DFT results

RPBE run on a regular Zr-O bond near the interface of orthorhombic Hf0.5Zr0.5O2(100) on amorphous SiO2, 0.6 Å into the orthorhombic Hf0.5Zr0.5O2 from interface 1, total charge 0, reaction: Zr-O + H2O → Zr-OH + H-O (remark: one path at one site in one model; not checked against measurements) finished: initial-state energy relative to the isolated neutral site and gas-phase H2O = 1.07 eV, E_FS relative to neutral site + H2O(g) = 0.75 eV
RPBE run on intact Ga–O bond close to the SiO2/polar-face GaN interface, 0.0 Å into the GaN from interface 1, the Ga face, (0001), of GaN against SiO2, total charge 0, reaction: Ga-O + H2O → Ga-OH + H-O (remark: one path at one site in one model; not checked against measurements) finished: initial-state energy relative to the isolated neutral site and gas-phase H2O = -0.71 eV, transition-state energy relative to the isolated neutral site and gas-phase H2O = -0.61 eV
r2SCAN run on a regular Si-O bond near the interface of SiO2 on the polar faces of 4H-SiC (model 3), 0.2 Å into the amorphous SiO2 from interface 1, the Si face, (0001), of 4H-SiC against SiO2, total charge 0, reaction: Si-O + H2O → Si-OH + H-O (remark: one path at one site in one model; not checked against measurements) finished: initial-state energy relative to the isolated neutral site and gas-phase H2O = -0.28 eV, E_FS relative to neutral site + H2O(g) = -0.48 eV
HISS run on non-defect Si-O bond near the interface of a-SiO2 covered by a-Al2O3, 0.4 Å into the amorphous Al2O3 from interface 1, total charge 0, reaction: Si-O + H2O → Si-OH + H-O (remark: one path at one site in one model; the molecule starts bonded to another atom; not checked against measurements) finished: initial-state energy relative to the isolated neutral site and gas-phase H2O = -0.66 eV